{"compound": "Cs2US3", "space_group": "C2/m", "method": "r2SCAN+rVV10", "average QTAIM atomic volume of Cs [Å^3]": 37.3, "average QTAIM atomic volume of U [Å^3]": 20.6, "average QTAIM atomic volume of S [Å^3]": 33.2}
{"compound": "Ce2CuS4", "space_group": "P21/m", "method": "r2SCAN", "average QTAIM atomic volume of Ce [Å^3]": 19.5, "average QTAIM atomic volume of Cu [Å^3]": 12.0, "average QTAIM atomic volume of S [Å^3]": 24.6}
{"compound": "Eu5Zr3S12", "space_group": "P-62m", "method": "r2SCAN", "average QTAIM atomic volume of Eu [Å^3]": 18.6, "average QTAIM atomic volume of Zr [Å^3]": 12.5, "average QTAIM atomic volume of S [Å^3]": 27.8}
{"compound": "CoPd12Pt3", "space_group": "P4/mmm", "method": "r2SCAN", "average QTAIM atomic volume of Co [Å^3]": 10.9, "average QTAIM atomic volume of Pd [Å^3]": 14.6, "average QTAIM atomic volume of Pt [Å^3]": 17.0}
{"compound": "CrMnRuGe", "space_group": "I-4m2", "method": "r2SCAN", "average QTAIM atomic volume of Cr [Å^3]": 10.8, "average QTAIM atomic volume of Mn [Å^3]": 11.2, "average QTAIM atomic volume of Ru [Å^3]": 17.2, "average QTAIM atomic volume of Ge [Å^3]": 15.6}
{"compound": "BaLaAl", "space_group": "Cmcm", "method": "r2SCAN", "average QTAIM atomic volume of Ba [Å^3]": 54.8, "average QTAIM atomic volume of La [Å^3]": 37.7, "average QTAIM atomic volume of Al [Å^3]": 33.6}
{"compound": "La3FeGa5", "space_group": "P-62m", "method": "r2SCAN", "average QTAIM atomic volume of La [Å^3]": 23.1, "average QTAIM atomic volume of Fe [Å^3]": 18.0, "average QTAIM atomic volume of Ga [Å^3]": 23.0}
{"compound": "Ba3Np2O4N3", "space_group": "P-1", "method": "r2SCAN", "average QTAIM atomic volume of Ba [Å^3]": 24.8, "average QTAIM atomic volume of Np [Å^3]": 14.9, "average QTAIM atomic volume of O [Å^3]": 15.4, "average QTAIM atomic volume of N [Å^3]": 14.7}
{"compound": "Ba2AuUS5", "space_group": "Cmc21", "method": "r2SCAN+rVV10", "average QTAIM atomic volume of Ba [Å^3]": 25.8, "average QTAIM atomic volume of Au [Å^3]": 24.0, "average QTAIM atomic volume of U [Å^3]": 18.9, "average QTAIM atomic volume of S [Å^3]": 27.5}
{"compound": "K4CaCe3S8", "space_group": "R-3m", "method": "r2SCAN+rVV10", "average QTAIM atomic volume of K [Å^3]": 21.1, "average QTAIM atomic volume of Ca [Å^3]": 13.6, "average QTAIM atomic volume of Ce [Å^3]": 19.7, "average QTAIM atomic volume of S [Å^3]": 34.5}
{"compound": "FeCoSi", "space_group": "P-3m1", "method": "r2SCAN", "average QTAIM atomic volume of Fe [Å^3]": 10.1, "average QTAIM atomic volume of Co [Å^3]": 10.9, "average QTAIM atomic volume of Si [Å^3]": 11.0}
{"compound": "TlCuPuSe2S", "space_group": "P21/m", "method": "r2SCAN+rVV10", "average QTAIM atomic volume of Tl [Å^3]": 30.1, "average QTAIM atomic volume of Cu [Å^3]": 13.5, "average QTAIM atomic volume of Pu [Å^3]": 19.5, "average QTAIM atomic volume of Se [Å^3]": 30.4, "average QTAIM atomic volume of S [Å^3]": 29.2}
{"compound": "Ce3NiGe2", "space_group": "Pnma", "method": "r2SCAN", "average QTAIM atomic volume of Ce [Å^3]": 24.0, "average QTAIM atomic volume of Ni [Å^3]": 17.8, "average QTAIM atomic volume of Ge [Å^3]": 28.7}
{"compound": "La3BCCl3", "space_group": "P-1", "method": "r2SCAN", "average QTAIM atomic volume of La [Å^3]": 23.0, "average QTAIM atomic volume of B [Å^3]": 11.0, "average QTAIM atomic volume of C [Å^3]": 16.9, "average QTAIM atomic volume of Cl [Å^3]": 27.3}
{"compound": "NiPd3", "space_group": "Pmm2", "method": "r2SCAN", "average QTAIM atomic volume of Ni [Å^3]": 11.5, "average QTAIM atomic volume of Pd [Å^3]": 15.1}
{"compound": "FeCoNi6", "space_group": "P4/mmm", "method": "r2SCAN", "average QTAIM atomic volume of Fe [Å^3]": 10.1, "average QTAIM atomic volume of Co [Å^3]": 10.4, "average QTAIM atomic volume of Ni [Å^3]": 10.9}
{"compound": "NiPd12In3", "space_group": "P4/mmm", "method": "r2SCAN", "average QTAIM atomic volume of Ni [Å^3]": 11.3, "average QTAIM atomic volume of Pd [Å^3]": 16.1, "average QTAIM atomic volume of In [Å^3]": 14.5}
{"compound": "CoP2O7", "space_group": "P21", "method": "r2SCAN+U", "average QTAIM atomic volume of Co [Å^3]": 6.6, "average QTAIM atomic volume of P [Å^3]": 2.8, "average QTAIM atomic volume of O [Å^3]": 14.4}
{"compound": "CoRh4Ga3", "space_group": "Pmmm", "method": "r2SCAN", "average QTAIM atomic volume of Co [Å^3]": 10.5, "average QTAIM atomic volume of Rh [Å^3]": 16.1, "average QTAIM atomic volume of Ga [Å^3]": 10.7}
{"compound": "Pu2N2F7", "space_group": "Cmmm", "method": "r2SCAN+rVV10", "average QTAIM atomic volume of Pu [Å^3]": 17.2, "average QTAIM atomic volume of N [Å^3]": 17.5, "average QTAIM atomic volume of F [Å^3]": 16.1}
{"compound": "CoPd9Zn2", "space_group": "P4/mmm", "method": "r2SCAN", "average QTAIM atomic volume of Co [Å^3]": 11.0, "average QTAIM atomic volume of Pd [Å^3]": 15.5, "average QTAIM atomic volume of Zn [Å^3]": 11.2}
{"compound": "Li2CeYSe4", "space_group": "P2/m", "method": "r2SCAN", "average QTAIM atomic volume of Li [Å^3]": 4.2, "average QTAIM atomic volume of Ce [Å^3]": 20.7, "average QTAIM atomic volume of Y [Å^3]": 15.2, "average QTAIM atomic volume of Se [Å^3]": 37.6}
{"compound": "Rb2MgPa2Te6", "space_group": "C2/m", "method": "r2SCAN+rVV10", "average QTAIM atomic volume of Rb [Å^3]": 30.7, "average QTAIM atomic volume of Mg [Å^3]": 7.2, "average QTAIM atomic volume of Pa [Å^3]": 23.3, "average QTAIM atomic volume of Te [Å^3]": 50.5}
{"compound": "CoRhPt6", "space_group": "P4/mmm", "method": "r2SCAN", "average QTAIM atomic volume of Co [Å^3]": 9.8, "average QTAIM atomic volume of Rh [Å^3]": 13.4, "average QTAIM atomic volume of Pt [Å^3]": 15.8}
{"compound": "Tl3Mg2NpSe6", "space_group": "C2/m", "method": "r2SCAN+rVV10", "average QTAIM atomic volume of Tl [Å^3]": 29.1, "average QTAIM atomic volume of Mg [Å^3]": 6.3, "average QTAIM atomic volume of Np [Å^3]": 19.5, "average QTAIM atomic volume of Se [Å^3]": 32.8}
{"compound": "NaTl2RuCl6", "space_group": "Fm-3m", "method": "r2SCAN+rVV10", "average QTAIM atomic volume of Na [Å^3]": 8.1, "average QTAIM atomic volume of Tl [Å^3]": 31.3, "average QTAIM atomic volume of Ru [Å^3]": 13.0, "average QTAIM atomic volume of Cl [Å^3]": 27.5}
{"compound": "TiTa3S6", "space_group": "P6322", "method": "r2SCAN", "average QTAIM atomic volume of Ti [Å^3]": 10.1, "average QTAIM atomic volume of Ta [Å^3]": 13.3, "average QTAIM atomic volume of S [Å^3]": 21.8}
{"compound": "Ba2RhGe", "space_group": "R3m", "method": "r2SCAN+rVV10", "average QTAIM atomic volume of Ba [Å^3]": 46.4, "average QTAIM atomic volume of Rh [Å^3]": 27.1, "average QTAIM atomic volume of Ge [Å^3]": 24.6}
{"compound": "VRh4Zn2Ge", "space_group": "P4/mmm", "method": "r2SCAN", "average QTAIM atomic volume of V [Å^3]": 9.5, "average QTAIM atomic volume of Rh [Å^3]": 16.3, "average QTAIM atomic volume of Zn [Å^3]": 10.4, "average QTAIM atomic volume of Ge [Å^3]": 12.3}
{"compound": "RbYScBr6", "space_group": "P-31c", "method": "r2SCAN+rVV10", "average QTAIM atomic volume of Rb [Å^3]": 29.5, "average QTAIM atomic volume of Y [Å^3]": 15.0, "average QTAIM atomic volume of Sc [Å^3]": 12.6, "average QTAIM atomic volume of Br [Å^3]": 42.0}
{"compound": "Ce4TiO4Se4", "space_group": "C2/m", "method": "r2SCAN", "average QTAIM atomic volume of Ce [Å^3]": 18.8, "average QTAIM atomic volume of Ti [Å^3]": 9.2, "average QTAIM atomic volume of O [Å^3]": 12.4, "average QTAIM atomic volume of Se [Å^3]": 35.2}
{"compound": "Sr2Ni", "space_group": "C2/m", "method": "r2SCAN+rVV10", "average QTAIM atomic volume of Sr [Å^3]": 37.7, "average QTAIM atomic volume of Ni [Å^3]": 34.4}